Computed values

| crystal | system | theory | remark | adsorption energy before reaction (negative if bound) [eV] | reaction energy ΔE, separated reactants → separated products [eV] | E(adsorbed products) − E(separated reactants), before desorption [eV] | E_des (product) [eV] |
|---|---|---|---|---|---|---|---|
| Si(100)-(2×1) with one OH and one H per dimer, all OH on the same side of the dimer row | reaction O-H* + SiMe3(NMe2) → O-SiMe3* + HNMe2 (first ligand exchange), slab model with a 1.18 nm² lateral cell | rev-vdW-DF2//r2SCAN+rVV10 | not checked against measurements | -0.81 | -0.91 | -1.21 | 0.30 |